First-principles data

- Ge2BiSbTe5 (P1, No. 1), P1 order with 44% unlike pairs: PBEsol energy per atom referenced to the Cm atomic arrangement -2.745 meV atom⁻¹
- In2GaAlN4 (P1, No. 1), P1 order with 56% unlike pairs: HSE06 (remark: doubtful: it includes the strain energy of another functional's geometry) energy per atom referenced to the Cm atomic arrangement 0.440 meV atom⁻¹
- ordered Ga0.5Al0.5As (P1, No. 1), P1 order: SevenNet-l3i5+D3(BJ) (machine-learned potential) energy per atom referenced to the Cm atomic arrangement -0.359 meV atom⁻¹
- ZnCd3S3Se (P1), P1 order with 46% unlike pairs: Stillinger-Weber (force field) energy per atom referenced to the Cm atomic arrangement 0.180 meV atom⁻¹